## SiO2(101) (α-cristobalite, OSiMe3: 2.4 nm⁻², OH: 2.4 nm⁻²), O atom (in a molecule with no bond to the surface; bonded to H and C; donating an H bond to O) of intact adsorbed EtCOOH, coverage 0.61 per nm²
PBEsol ΔSCF on r2SCAN+rVV10 geometries results
remark: its lab check passed, but had no case like this; one of several forms of this termination; at best metastable, as a reacted form is lower
O 1s core-level binding energy (CLBE, from the surface's pre-adsorption vacuum level, aligned to one measured peak): 538.37 eV
O 1s CLS relative to the substrate component: 1.15 eV

## hydroxylated monoclinic HfO2(-111), with 2.3 terminal OH and 2.3 bridging OH per nm², surface O atom (bonded to H and Hf, and to Hf of the adsorbate; 0.2 Å above the adsorbate-free surface's top heavy atom) beside intact adsorbed Hf(OtBu)4, coverage 0.57 per nm²
HSE06 ΔSCF on r2SCAN+rVV10 geometries results
remark: its lab check passed, but had no case like this
O 1s core-level binding energy (CLBE, from the surface's pre-adsorption vacuum level, aligned to one measured peak): 536.79 eV
O 1s CLS relative to the substrate component: 1.59 eV

## bare Ta(110), O atom (bonded to 3 Ta of the surface) of reacted OH (split into O (on Ta) and H (on Ta)), coverage 0.81 per nm²
PBEsol ΔSCF on r2SCAN+rVV10 geometries results
remark: other products may be lower
O 1s core-level binding energy relative to EF (calibrated against one experimental peak): 530.74 eV

## Si3N4(0001) (β phase, OH: 6.0 nm⁻², NH: 6.0 nm⁻²), surface O atom (bonded to Si; accepting 3 H bonds from N; level with the adsorbate-free surface's top heavy atom) beside reacted Ta(NtBu)(NEt2)3 (turned into C16H40N4Ta (with H from the slab, with no bond to the surface)), coverage 0.67 per nm²
HSE06 ΔSCF on r2SCAN+rVV10 geometries results
remark: its lab check passed, but had no case like this; the surface is metastable, as it has a lower form; other products may be lower
O 1s core-level binding energy (CLBE, from the surface's pre-adsorption vacuum level, aligned to one measured peak): 534.99 eV

## bare non-crystalline Al2O3, surface O atom (bonded to H and 2 Al; donating an H bond to O; 0.2 Å below the adsorbate-free surface's top heavy atom) beside reacted EtOH (split into C2H5O (on Al) and H (on O)), coverage 0.90 per nm²
HSE06 ΔSCF on r2SCAN+rVV10 geometries results
remark: one small patch, and a learned potential made the glass; other products may be lower
O 1s core-level binding energy (CLBE, from the surface's pre-adsorption vacuum level, aligned to one measured peak): 537.56 eV
O 1s CLS relative to the substrate component: 0.74 eV

## sandwich of non-crystalline SiO2 between tungsten (110) slabs enriched in oxygen by 1.8 atoms per nm², added O atom (bonded to 3 W at 1.99 to 2.13 Å; 1.2 Å outside the electrode's outer plane) at interstitial O (1.2 Å outside the electrode's outer plane) in a stack
r2SCAN ΔSCF results
remark: atoms' shifts narrowly missed their lab check; one small model of the interface; the stack has a lower, rebuilt form; the oxide's binding energies are probably too high
Fermi-level-referenced O 1s binding energy (calibrated with one measured line): 530.43 eV

## zinc-blende ZnS(110) at 1 ML H2S (one per top Zn), a third of it split into SH and H, O atom (in OH; bonded to H, and to S of the surface; accepting an H bond from S, donating an H bond to S) of reacted atomic O (turned into OH (with H from the slab, on S)), coverage 0.82 per nm²
HSE06 ΔSCF on r2SCAN+rVV10 geometries results
remark: its lab check passed, but had no case like this; the surface is metastable, as it has a lower form; other products may be lower; less sure, as electrons probably drifted into a level that the hole pulls down
O 1s core-level binding energy (CLBE, from the surface's pre-adsorption vacuum level, aligned to one measured peak): 537.71 eV

## hydroxylated (0001) slab of hexagonal La2O3 (OH coverage: 10.0 nm⁻²), surface O atom (bonded to 2 La, and to Si of the adsorbate; 0.1 Å above the adsorbate-free surface's top heavy atom) beside reacted SiCl4 (split into Cl3Si (on O) and Cl (on La)), coverage 0.83 per nm²
HSE06 ΔSCF on r2SCAN+rVV10 geometries results
remark: its lab check passed, but had no case like this; one of several forms of this termination; the surface is metastable, as it has a lower form; other products may be lower; a little less sure, as it converged slowly
O 1s core-level binding energy (CLBE, from the surface's pre-adsorption vacuum level, aligned to one measured peak): 534.21 eV

## bare In0.5Ga0.5As(110), O atom (bonded to C, and to Ga of the surface) of intact adsorbed HCOOH, coverage 0.69 per nm²
PBEsol ΔSCF on r2SCAN+rVV10 geometries results
remark: its lab check passed, but had no case like this; the alloy is an ordered stand-in; less sure, as electrons probably drifted into a level that the hole pulls down
O 1s core-level binding energy (CLBE, from the surface's pre-adsorption vacuum level, aligned to one measured peak): 537.77 eV

## hydroxylated wurtzite ZnO(0001) (5.6 bridging OH/nm²), surface O atom (bonded to 3 Zn, and to Ga of the adsorbate; 0.1 Å above the adsorbate-free surface's top heavy atom) beside the adsorbed product of the step O-H* + O-GaMe2* → (O)2GaMe* + CH4 (earlier: GaMe3 binds at O-H and loses Me as CH4), coverage 0.92 per nm²
PBEsol ΔSCF on r2SCAN+rVV10 geometries results
remark: its lab check passed, but had no case like this; the slab has an unscreened polarization field; the slab's own field lowers the top's lines by roughly 0.2 eV against the substrate's; the product may have lower forms
O 1s core-level binding energy (CLBE, from the surface's pre-adsorption vacuum level, aligned to one measured peak): 532.62 eV
O 1s CLS relative to the substrate component: -0.91 eV

## non-crystalline InGaZnO4 carrying 6.9 OH per nm² of surface, surface O atom (bonded to Ga, and to Ti of the adsorbate; 0.4 Å below the adsorbate-free surface's top heavy atom) beside the adsorbed product of the step O-TiCl3* + H2O → O-TiCl2(OH)* + HCl (earlier: TiCl4 binds at O-H and loses Cl as HCl), coverage 0.86 per nm²
PBEsol ΔSCF on r2SCAN+rVV10 geometries results
remark: its lab check passed, but had no case like this; one small patch, and a learned potential made the glass; the surface is metastable, as it has a lower form; the product may have lower forms
O 1s core-level binding energy (CLBE, from the surface's pre-adsorption vacuum level, aligned to one measured peak): 535.75 eV
O 1s CLS relative to the substrate component: 1.11 eV

## hydroxylated (-111) surface of monoclinic ZrO2 with 4.5 bridging OH groups per nm², surface O atom (bonded to H and Zr, and to Si of the adsorbate; 0.9 Å above the adsorbate-free surface's top heavy atom) beside intact adsorbed SiCl4, coverage 0.75 per nm²
r2SCAN ΔSCF on r2SCAN+rVV10 geometries results
remark: its lab check passed, but had no case like this; partly dissociated, with a bond stretched by over 18%; a bond of the surface opens
O 1s core-level binding energy (CLBE, from the surface's pre-adsorption vacuum level, aligned to one measured peak): 537.26 eV
O 1s CLS relative to the substrate component: 2.60 eV
initial-state component of the O 1s binding energy shift with respect to the substrate line: 1.20 eV
final-state contribution to the O 1s core-level shift relative to the substrate peak: 1.40 eV